Calculated properties

At the r²SCAN level, a Mg<sub>2</sub>NbN<sub>3</sub>(101) slab (space group Cmcm) shows a surface energy of 1.59 J/m². At the r²SCAN level, a beta-germanium(IV) nitride(11-20) slab (space group P6<sub>3</sub>/m) shows a surface energy of 1.62 J/m². According to r²SCAN, the (010) surface of Ta4CoN2 (space group Cmcm) has a surface energy of 2.63 J/m². At the GGA-PBEsol level, a TiCoPd<sub>2</sub>(100) slab (space group P4mm) shows a surface energy of 2.34 J/m². At the r2SCAN+rVV10 level, an ordered Hg<sub>0.4</sub>Cd<sub>0.6</sub>Se<sub>0.2</sub>S<sub>0.8</sub>(001) slab (space group I-4m2) shows a surface energy of 0.28 J/m². At the r2SCAN+U+rVV10 level, the (310) surface of FeBrCl2 (space group C2/c) shows a surface energy of 0.11 J/m². At the r²SCAN level, a G-phase MnAl<sub>12</sub>(310) slab shows a surface energy of 1.16 J/m². At the r2SCAN+rVV10 level, a Cs<sub>8</sub>CrAs<sub>14</sub>O<sub>4</sub>(11-2) slab (space group C2) (spin polarisation off) shows a surface energy of 0.23 J/m². At the r²SCAN level, a MoB<sub>2</sub>O<sub>6</sub>(100) slab (space group Pmn2<sub>1</sub>) shows a surface energy of 0.22 J/m². At the r²SCAN level, the (10-11) surface of CsZr3F13 (space group P-3m1) shows a surface energy of 0.26 J/m². According to r²SCAN, the (001) surface of Ba2Sr2MnFeTaWO12 (space group P-4) has a surface energy of 1.09 J/m². At the r²SCAN level, the (010) surface of LaThCo4B4 (space group Cmmm) (no spin) shows a surface energy of 1.80 J/m². According to r²SCAN, a Mn<sub>2</sub>CoGa(100) slab (space group P4/mmm) has a surface energy of 1.87 J/m². According to r2SCAN+rVV10, a CaMgTe<sub>2</sub>(10-17) slab (space group R-3m) has a surface energy of 0.53 J/m². At the r²SCAN level, a Fe<sub>2</sub>Pd<sub>3</sub>CuAl<sub>6</sub>(001) slab (space group P4/mmm) shows a surface energy of 1.89 J/m². At the r²SCAN level, the (11-1) surface of Sr2Fe3RuSi4 (space group P1) shows a surface energy of 1.20 J/m².